Compound  Case  Method  Remark  Thermochemical threshold energy at 0 K [eV]
the gas-phase dissociative electron attachment e⁻ + SiH3(CH2tBu) → SiH3 + CH2tBu⁻  -  ωB97M-V//ωB97X-D3(BJ)  not checked against measurements  3.56
the gas-phase dissociative ionization e⁻ + Ru(allyl)Cl(CO) → Ru(allyl)Cl + CO⁺ + 2 e⁻  -  r²SCAN-D4//ωB97X-D3(BJ)  not checked against measurements  16.18
gas-phase dissociative ionization e⁻ + GeF4(NCMe) → GeF3(NCMe)⁺ + F + 2 e⁻  NCMe: acetonitrile  r²SCAN-D4//ωB97X-D3(BJ)  not checked against measurements  11.97
electron-impact dissociative attachment of SiCl2(SH) gas forming SiCl(SH) and Cl⁻  -  r²SCAN-D4//ωB97X-D3(BJ)  not checked against measurements  -0.48